| crystal | symmetry | theory | E_form [eV atom⁻¹] |
|---|---|---|---|
| CdInPTe | R3m | LDA | -0.2 |
| Sb6S2Se2Te5 | C2/m | rVV10 | -0.2 |